When MoPt2-type VPt2 (Immm) is calculated with vdW-DF-cx, the theoretical bandgap is 0.0 eV. We ran rVV10 on monoclinic SiGeSe$_2$S$_2$ (P2$_1$, no. 4) (2:2 superlattice) and found that its theoretical bandgap is 1.4 eV. When rhombohedral Ti$_2$Zn$_3$Rh$_3$ (R$\bar{3}$m, no. 166) (1:1 superlattice) is calculated with PET-OMat-S (machine-learned potential), the formation energy from the elements is -0.5 eV/atom. When U2AsPS2 (P4/nmm) (2 + 2 superlattice) is calculated with PBEsol, the density ρ is 9.691 g/cm³, the mean nearest-neighbour distance is 2.697 Å, the a is 3.759 Å, the lattice parameter c is 31.34 Å, the As–neighbour distance averaged over the 8 closest atoms is 2.829 Å and the P–neighbour distance averaged over the 8 closest atoms is 2.767 Å.